First-principles data

- rhombohedral BiFeO₃, (0001)-plane biaxial strain: +3%: PBE+U total magnetic moment per atom 0.00 μB/atom; vs experiment: BiFeO3 (perovskite): saturation moment per atom = 0.01 μB (in a saturating field, 5 K, weak ferromagnetism of canted antiferromagnet, epitaxial film, SQUID magnetometry)